First-principles data

Cu(111) (clean) vs. a-Ta2O5 (4.7 OH nm⁻²), initial uptake of dimethylbis(methylcyclopentadienyl)hafnium with no inhibitor, precursor pressure at the surface 10 Pa; transition-state theory on optB88-vdW//r²SCAN+rVV10 (no better than guessing on published processes) (remark: r2SCAN+rVV10 missed its lab check on sticking probabilities; first steps on ideal surfaces, not a film's selectivity; one patch of a glass that a learned potential made; the limits are for a further step that takes 1 s or no time; the slab has a lower form; this approach missed its lab check on selectivity; uptake on Cu(111) may be too high; uptake on Ta2O5 may be too high); lower limit of the common logarithm of the Cu(111)-to-Ta2O5 uptake-rate ratio at 150 °C: -9.1; lower limit of the common logarithm of the Cu(111)-to-Ta2O5 uptake-rate ratio at 250 °C: -8.2; lower limit of the common logarithm of the Cu(111)-to-Ta2O5 uptake-rate ratio at 350 °C: -7.5; log10(uptake rate on Cu(111) / uptake rate on Ta2O5) at 150 °C, upper limit: -5.6; log10(uptake rate on Cu(111) / uptake rate on Ta2O5) at 250 °C, upper limit: -5.7; log10(uptake rate on Cu(111) / uptake rate on Ta2O5) at 350 °C, upper limit: -5.8